Computed values

DFT (PBEsol) run on Mo3Al2C (P4132) finished: formation energy per atom = -0.21 eV per atom
r2SCAN meta-GGA run on rhombohedral Rb5AgAs2 (#166) finished: formation energy per atom = -0.44 eV per atom
r2SCAN meta-GGA run on tetragonal In5PAs2Sb2 (#119) finished: formation energy per atom = -0.30 eV per atom
DFT (PBEsol) run on tetragonal ScTaAu8 (#83) finished: formation energy per atom = -0.33 eV per atom
HSE06 hybrid DFT run on TaNb6C2N5 (P-6m2) finished: formation energy per atom = -1.01 eV per atom
optB86b-vdW run on tetragonal YNi4Sb2 (#136) (remark: doubtful: it includes the strain energy of another functional's geometry) finished: formation energy per atom = -0.43 eV per atom
r2SCAN meta-GGA run on Yb2AgAuIn4 (Amm2) (remark: doubtful: two programs disagree under PBEsol) finished: formation energy per atom = -0.53 eV per atom
DFT (PBEsol) run on Sr3RuC4 (C2/m) finished: formation energy per atom = 0.03 eV per atom
DFT (PBEsol) run on monoclinic CdBe2S3 (#9) finished: formation energy per atom = -0.89 eV per atom
r2SCAN meta-GGA run on tetragonal Ti4TaN4 (#87) finished: formation energy per atom = -1.70 eV per atom
LAK run on monoclinic Sr2Bi2O4BrCl (#6) (remark: doubtful: it includes the strain energy of another functional's geometry) finished: formation energy per atom = -2.24 eV per atom
r2SCAN meta-GGA run on RuNi4Al5 (P4/mmm) finished: formation energy per atom = -0.69 eV per atom
optPBE-vdW run on monoclinic BaIrO4 (#15) finished: formation energy per atom = -1.63 eV per atom
SevenNet-l3i5 (machine-learned potential) run on monoclinic Ca2La2AlGaS8 (#6) finished: formation energy per atom = -1.68 eV per atom
r2SCAN meta-GGA run on monoclinic Ga4NP2As (#8) finished: formation energy per atom = -0.39 eV per atom
HSE06 hybrid DFT run on tetragonal Tl2PtCl4Br2 (#139) finished: formation energy per atom = -0.84 eV per atom